DFT results

Calculations on BiScS2(010) (#15) (film thickness 5.5 Å) with PBEsol yield an electron affinity of 4.28 eV. With HSE06, we obtain for As substituting for N (next to 3 Sc and 3 Zr) in Sc3Zr5N8 (R-3m) (1 in 16) a density of states within about 0.4 eV of the Fermi level of 0.222 states/eV per atom. With MACE-MPA-0 (machine-learned potential), we obtain for Co_Si (site 3 of 4) in ordered Si0.5Ge0.5 (#146) (1 of 24 replaced) a substitution energy of 1.41 eV. Calculations on SnCs2Cl3Br (#107) with HSE06 yield a calculated smallest direct gap of 2.182 eV and a hole mass (harmonic mean over directions) of 0.236 m_e. Calculations on LaSrTeSe (#160) with r²SCAN yield a density of states within about 0.4 eV of the Fermi level of 0.476 states/eV per atom. With r²SCAN+SOC, we obtain for Zr_V in L12 Ir3V (12.5% Zr doping) a density of states within about 0.4 eV of the Fermi level of 0.566 states/eV per atom. Calculations on Mn_Cu in CuYBC (#129) (1 of 8 replaced) with PBEsol yield a substitution energy of -0.04 eV. Calculations on a (100)-oriented film of ScSrP (~10 Å thick, indexed on the ordered crystal's axes, outermost Sc replaced by Y) with r²SCAN yield a work function of 2.92 eV.